Simulation summary

At the r2SCAN level, the (11-20) surface of Ca2AuO2Br (space group R-3m) (5.7 Å slab) shows a calculated band-gap energy of 2.39 eV. At the HSE12s level, the (110) surface of NbNi (space group P4/mmm) (13.4 Å slab) shows a calculated band-gap energy of 0.00 eV.